First-principles data

| crystal | space group | case | theory | remark | result | experimental value |
|---|---|---|---|---|---|---|
| MnN (manganese mononitride) | Cm | (010)-oriented surface | r2SCAN meta-GGA | - | adsorption energy of whole H2O in r2SCAN -0.48 eV | - |
| CsMn<sub>2</sub>Se<sub>3</sub> | Cmcm | - | r2SCAN+rVV10 | - | volume 29 Å³/atom | - |
| B2 TiRu | Pm-3m | (221) surface | r2SCAN meta-GGA | - | surface energy 3.1 J/m2 | - |
| Tl<sub>3</sub>ScIn<sub>2</sub>Se<sub>6</sub> | C2/m | - | r2SCAN+rVV10 | - | density 7.13 g/cm³; cohesive energy 3.64 eV/atom | - |
| Cs<sub>2</sub>La<sub>3</sub>Ga<sub>5</sub>Si<sub>4</sub> | C2/m | - | r2SCAN+rVV10 | - | volume 32 Å³/atom | - |
| ScNiIn | Pmma | - | r2SCAN meta-GGA | - | energy of formation -0.5 eV/atom | - |
| CaScGaO4 | Pnma | (101) surface | r2SCAN meta-GGA | - | surface energy 1.3 J/m2 | - |
| Mo<sub>3</sub>ZnSi<sub>5</sub> | C2 | - | r2SCAN meta-GGA | - | mean energy of a set of vacancies 2.28 eV | - |
| beta-Ga2Se3 | Cc | - | r2SCAN+rVV10 | - | energy of formation -0.7 eV/atom | Ga2Se3 (cubic, F-43m): formation enthalpy = -408.8 kJ/mol (298 K) |
| niobium trisulfide-I | P-1 | - | DD-RSH-CAM with spin-orbit coupling | - | theoretical excess of the least direct gap over the band gap by DD-RSH-CAM 0.32 eV | - |
| Y<sub>4</sub>MgI | P-6m2 | - | r2SCAN meta-GGA | - | volume 32 Å³/atom | - |
| Ca<sub>15</sub>ThSn<sub>16</sub>O<sub>48</sub> | R3 | - | B3LYP | - | energy of formation -2.4 eV/atom | - |
| Er2RhSi2B | Fddd | (134) surface | r2SCAN+rVV10 | - | work function 4.0 eV | - |
| LiAl<sub>2</sub>Te<sub>4</sub> (01-11) surface | P-3m1 | - | r2SCAN+rVV10 | perhaps lowered by a distortion | surface energy 0.2 J/m2 | - |
| Na<sub>2</sub>Cd (20-21) surface | P6<sub>3</sub>/mmc | - | r2SCAN+rVV10 | - | surface energy 0.2 J/m2 | - |
| Ti<sub>3</sub>Cd<sub>2</sub>B<sub>4</sub> | P-3m1 | - | r2SCAN+rVV10 | - | shear modulus 87 GPa; Young's modulus 219 GPa | - |